Simulation summary

We ran PBEsol ΔSCF on HSE06 geometries on an O atom (bonded to 4 Hf at 2.18 to 2.23 Å; 3.1 Å from the defect's centre; 2.6 Å into the monoclinic HfO2 from the interface) at an O vacancy (charge 0; 0.8 Å into the monoclinic HfO2 from the interface) in a stack of monoclinic HfO2(001) on amorphous SiO2 (remark: atoms' shifts narrowly missed their lab check; one small model of the interface) and found that its core-level O 1s binding-energy shift (relative to the mean line inside the monoclinic HfO2 without the defect) is 0.03 eV, its initial-state part of the O 1s shift (relative to the mean line inside the monoclinic HfO2 without the defect) is 0.02 eV and its final-state (screening) part of the O 1s shift (relative to the mean line inside the monoclinic HfO2 without the defect) is 0.01 eV.
When HfS2 (P-3m1) with P on 5.56% of the S sites (1.7×10²¹ cm⁻³) (bulk layered crystal, periodic array of neutral dopants, at the undoped r2SCAN+rVV10 lattice, no spin-orbit coupling) is calculated with HSE06 on r²SCAN+rVV10 geometries (remark: not checked against measurements; one dopant per cell can't show mixed charge states), the number of free carriers per dopant in the host's bands is 0.00.
When a Ga-on-As antisite (Ga_As) in ZB gallium arsenide (total magnetization (μB): 0 for q = 0, 1 for q = -1) is calculated with HSE06 (remark: the spin is unsure), the transition level above valence band (0/-1) is 0.46 eV and the transition level below conduction band (0/-1) is 0.89 eV.
When an In–vacancy defect pair (In_Ga–V_Ga) in wurtzite gallium nitride [P63mc] (total magnetization (μB): 3 for q = 0, 2 for q = -1) is calculated with r2SCAN (remark: the spin is unsure; from an extrapolated curve; such barriers missed their lab check, and real ones can be far lower), the classical capture barrier from the configuration-coordinate curves (electron capture at charge 0) is 0.86 eV and the classical capture barrier from the configuration-coordinate curves (hole capture at charge -1) is 0.20 eV.
When gaseous Ge(dmamp)2 (name: bis(1-dimethylamino-2-methyl-2-propoxo)germanium) is calculated with G0W0@ωB97X-D3(BJ)//ωB97X-D3(BJ), the binding energy of occupied level 19 (counted from the highest, with levels of like energy grouped) is 16.4 eV, the binding energy of occupied level 20 (counted from the highest, with levels of like energy grouped) is 16.9 eV, the binding energy of occupied level 21 (counted from the highest, with levels of like energy grouped) is 17.8 eV, the binding energy of occupied level 22 (counted from the highest, with levels of like energy grouped) is 18.1 eV and the binding energy of occupied level 23 (counted from the highest, with levels of like energy grouped) is 19.8 eV.
We ran rev-vdW-DF2 on the reaction SiClN(C(CH3)(NCH(CH3)2))(CH(CH3)2)* → SiN(C(CH3)(NCH(CH3)2))(CH(CH3)2)* + Cl* on Ni/Si-terminated NiSi(010) (axes b < a < c) (remark: this method missed its lab check) and found that its activation barrier from the adsorbed reactant is 0.53 eV.
When a defect pair of a vanadium-on-Si substitution and the F interstitial in 4H-silicon carbide (4H polytype, charge -1, spin 1/2, on the hexagonal site of Si, about Cs symmetry, nucleus: Si with 4 C at 1.89 to 1.91 Å, 3.11 Å from the atom with the most spin, mean of 2 alike) is calculated with DD-PBE0 on HSE06 geometries (remark: a mean over unlike nuclei or directions; the isotropic part lacks core polarization), the isotropic ²⁹Si hyperfine coupling a is -5.95 MHz and the axial ²⁹Si hyperfine coupling b (A∥ = a + 2b) is -0.81 MHz.
When a Mo–N defect pair (Mo_In–N_O) in c-indium oxide (charge +1, C1 symmetry, local vibrational mode: the highest of 2, mainly a stretch of Mo-N) is calculated with r2SCAN (remark: its lab check passed, but had no case like this), the isotope shift of the harmonic wavenumber (¹⁵N in place of ¹⁴N at the defect's N) is -24.8 cm-1.
When the removal of one surface atom as NH3(g) on β-Si3N4(10-10) with 4.5 NH2 and 4.5 NH per nm², after adsorbing 6.0 HCl per nm² (1.32 nm² cell) is calculated with r²SCAN+rVV10 (remark: not checked against measurements; an upper bound), the removal energy (at the easiest site found, with any ligands taken from the surface) is 1.23 eV.
When the band of the O-H stretch of weakly hydrogen-bonded OH bonded to Si (the higher in wavenumber of 2 such; one mode per cell) at the reacting site after the step O-SiMe3* + BCl3 → O-BCl2* + SiMe3Cl (earlier: SiMe3(NMe2) binds at O-H and loses NMe2 as HNMe2) on SiO2(101) (α-cristobalite, 4.9 single silanols/nm²) (computational cell 1.6 nm² in area) is calculated with PBEsol (remark: not checked against measurements; the product may have lower forms), the infrared intensity (per cell, field normal to the surface) is 73 km/mol.
When an O atom (bonded to 1 B at 1.33 Å and 1 Si at 1.66 Å with an angle of 136°; bonded to the added B; 0.2 Å into the Si0.75Ge0.25 from the Si0.75Ge0.25/SiO2 interface at the channel's lower face) at a Si dangling bond (backed by two Ge and one O) with B in place of the Si (charge 0; 0.9 Å into the Si0.75Ge0.25 from the Si0.75Ge0.25/SiO2 interface at the channel's lower face) in a stack of HfO2/SiO2 on strained Si0.75Ge0.25(001) lattice-matched in plane to Si is calculated with HSE06 ΔSCF (remark: atoms' shifts narrowly missed their lab check; one small model of the interface; the alloy is an ordered stand-in), the core-level O 1s binding-energy shift (relative to the same atom without the defect) is 0.55 eV.
We ran r2SCAN on an In atom (bonded to 5 O; to 6 O without the defect; 2.53 Å from the defect) at an O vacancy holding one H (charge -1; as H on metal; the missing O was bonded to 3 In and 1 Zn; nearest metals In at 2.0 Å, Zn at 2.4 Å, In at 2.4 Å, In at 2.5 Å and Zn at 2.9 Å) in amorphous In-Ga-Zn oxide (In:Ga:Zn = 2:1:3) (remark: not checked against measurements; a learned potential made the glass; metals trap two of the electrons, and in HSE06 such forms are almost never as stable as charge +1; includes a lasting rearrangement of the glass; without the cell's charged background, about 0.2 eV higher per unit of positive charge; with the core hole its sign may differ) and found that its initial-state In 1s binding-energy shift (relative to its element's mean in the defect-free film) is 0.33 eV and its initial-state In 1s binding-energy shift (relative to the same atom without the defect) is 0.04 eV.
When atomic H adsorbed on Rh(211) precovered with 2.2 (EtCp) per nm² (1.78 nm² cell) is calculated with rev-vdW-DF2 (remark: the search may have missed a lower arrangement of the layer), the net Bader charge on the adsorbate is -0.14 e, the work function change on adsorption is -0.01 eV and the highest harmonic wavenumber of the adsorbate is 1280 cm-1.
When the Pt interstitial (Pt_i) in ordered In0.25Al0.75P [P-43m] (ordered phase of the alloy) is calculated with G₀W₀@r²SCAN + r²SCAN relaxation energies (remark: a lower state may be missing; spin-orbit coupling matters here, and is left out; less sure for a partly filled d or f shell; the host's gap may be too narrow; not converged with the cell's size; not checked against measurements), the transition level above valence band (+1/0) is 0.73 eV.
When HBr adsorbed on Si(111), with one F on each top Si atom (coverage 0.87 per nm², intact) is calculated with rev-vdW-DF2//r²SCAN+rVV10 (remark: not checked against measurements; an idealized termination), the adsorption energy (negative if bound) is -0.10 eV.
When vanadium (V, which isn't a vacancy) on Cd's site in wurtzite CdS [P63mc] (in the growth that favours it most, with chemical potentials relative to the elements of -1.59 eV for V and -0.47 eV for Cd) is calculated with r²SCAN+rVV10 with HSE06 band edges (remark: not checked against measurements), the formation energy with Fermi level at valence band top (charge +2) is -0.72 eV, the formation energy with Fermi level at valence band top (charge +1) is -0.57 eV, the formation energy with Fermi level at valence band top (charge 0) is 1.35 eV and the formation energy with Fermi level in mid gap is 0.55 eV.
When platinum dialuminide [Fm-3m] (C1 (fluorite) structure, fully relaxed tensile deformation in the [210] direction) is calculated with r2SCAN (remark: not checked against measurements; in r2SCAN an instability sets in before the peak), the engineering tensile strain at the peak stress is 32.5 %.
When Zr-doped α-Ga2O3 (R-3c) with 6.25% of the Ga sites substituted (2.6×10²¹ cm⁻³) (periodically repeated neutral dopants, lattice constants fixed at the undoped r2SCAN values) is calculated with r2SCAN (remark: not checked against measurements), the mean linear lattice strain if the cell were freed is 1.212 %, the lattice strain along c if the cell were freed is 1.075 %, the lattice strain perpendicular to c if the cell were freed is 1.281 %, the linear lattice strain per dopant density is 4.68 Å³ and the theoretical change in the band gap from the dopants' lattice strain alone is -0.410 eV.
We ran DD-PBE0 on HSE06 geometries on a vanadium-on-Ga substitution in IGZO [P2/m] (Ga and Zn ordered in rows, charge 0, spin 1, about Cs symmetry, nucleus: In with 6 O at 2.15 to 2.21 Å, 3.63 Å from the atom with the most spin, mean of 2 alike) (remark: the isotropic part lacks core polarization) and found that its isotropic ¹¹⁵In hyperfine coupling a is 25.5 MHz and its axial ¹¹⁵In hyperfine coupling b (A∥ = a + 2b) is 0.99 MHz.
We ran r2SCAN on a Pt-on-Al substitution (Pt_Al) in luzonite-type Ga0.75Al0.25As (ordered phase of the alloy) and found that its distance from the Pt atom to its nearest neighbour, As (charge +2) is 2.42 Å, its displacement of the Pt atom from the lattice site (charge +2) is 0.07 Å, its distance from the Pt atom to its nearest neighbour, As (charge -2) is 2.42 Å and its displacement of the Pt atom from the lattice site (charge -2) is 0.01 Å.
When a Ga vacancy near the interface of a SiO2 layer on a GaN(1-100) substrate (1.5-Å depth into GaN relative to interface 2, bonded to 4 N atoms) is calculated with HSE06 (remark: one site in one model; this method missed its lab check), the isotropic N-14 hyperfine coupling of the atom with the most spin (charge state -1) is 17.8 MHz.
We ran ωB97X-D3(BJ) on the reactant complex of the gas-phase ligand exchange Cu(iPr-amd) + SiH2Cl2 → CuH + SiHCl2N(C(CH3)(NCH(CH3)2))(CH(CH3)2) (singlet; iPr-amd: N,N'-diisopropylacetamidinate) and found that its Cu-N distance (bond that the reaction breaks) is 1.91 Å, its Cu-N Mayer bond order (bond that the reaction breaks) is 0.59, its Si-H distance (bond that the reaction breaks) is 1.48 Å, its Si-H Mayer bond order (bond that the reaction breaks) is 0.93, its Cu-H distance (bond that the reaction forms) is 2.59 Å and its Cu-H Mayer bond order (bond that the reaction forms) is 0.03.
We ran r²SCAN+rVV10 on the reaction TiCl4 → TiCl3* + Cl* (dissociative adsorption) on bare Cu2O(111) (simulation box cross-sectional area: 1.24 nm2) (remark: other bonds change too) and found that its Ti-O distance at the transition state (a bond that the reaction forms) is 1.80 Å, its Cl-Cu distance at the transition state (a bond that the reaction forms) is 2.11 Å and its Ti-Cl distance at the transition state (a bond that the reaction breaks) is 3.32 Å.
We ran LC-ωPBE + transition-state theory with a kT/h prefactor on a Si dangling bond (backed by two Si and one Ge, a centre of the Pb family) near the interface of SiO2 on pseudomorphic Si0.75Ge0.25(001) with the in-plane lattice constant of Si (0.9 Å into the Si0.75Ge0.25 from interface 1, total charge 0, reaction: Si• + H2S → Si-SH + H) (remark: one path at one site in one model; the bonds that change differ from those named; the released atom ends up bonded, not free; an end point may not be fully relaxed; not checked against measurements) and found that its log10 of the zero-point-corrected forward rate per second (at 125 °C) is 5.0, its log10 of the zero-point-corrected forward rate per second (at 400 °C) is 8.5, its log10 of the zero-point-corrected reverse rate per second (at 125 °C) is -0.9 and its log10 of the zero-point-corrected reverse rate per second (at 400 °C) is 4.9.